Calculated properties

| formula | symmetry | system | method | result |
|---|---|---|---|---|
| tetragonal Pd₂AgHg | #123 | - | Ziman's formula (on r2SCAN's electron-phonon coupling, with PBEsol's spin-orbit correction) | d ln ρ_e-ph/dT at T = 300 K (r2SCAN, SOC-corrected where applicable) 0.347 % per K |
| tetragonal Mg₁₄CdZnO₁₆ | #123 | - | r2SCAN meta-GGA | crystal density 4.17 g/cm3; energy above the lowest-energy combination of other phases 37 meV per atom; cohesive energy 4.99 eV atom⁻¹ |
| cubic Cs₆Te | #227 | - | r2SCAN meta-GGA | calculated minimum direct band gap 0.25 eV |
| rhombohedral Au₃Sn₄ | #166 | - | r2SCAN meta-GGA | V/N 24.0 Å³ per atom |
| cubic Al₄Si₃O₁₂ | #220 | - | HSE06 hybrid DFT | net magnetic moment μ 0.00 μ_B/atom |
| hexagonal La₃ThSi₈ | #191 | spin-orbit: if heavy | Eliashberg theory (on r2SCAN's linear response, with PBEsol's spin-orbit correction) | r2SCAN superconducting coherence length in the clean limit, including any spin-orbit correction 43 nm; relative spread of the superconducting gap over the Fermi surface (r2SCAN, with any SOC correction) 27 %; product λ⟨ω²⟩ of EPC constant and mean square phonon frequency in r2SCAN, with any SOC correction 575 meV² |
| monoclinic Zn₂Mn₂GeO₈ | #12 | - | r2SCAN meta-GGA | formation energy per atom -1.79 eV atom⁻¹ |
| TiMoRu2 | Fm-3m | - | GGA-PBEsol | V/N 14.3 Å³ per atom |
| trigonal Rb₂Na₂Sn₂Sb₂BrCl | #164 | (0001)-oriented surface | r2SCAN+rVV10 | surface formation energy 0.42 J m-2 |
| rhombohedral FeCoSi₂ | #146 | - | r2SCAN meta-GGA | formation energy per atom -0.39 eV atom⁻¹ |
| monoclinic BeB₆C | #12 | (001)-oriented surface | r2SCAN meta-GGA | surface formation energy 2.47 J m-2 |
| orthorhombic BaSrHgSn | #38 | - | HSE06 hybrid DFT | calculated bandgap energy 0.00 eV |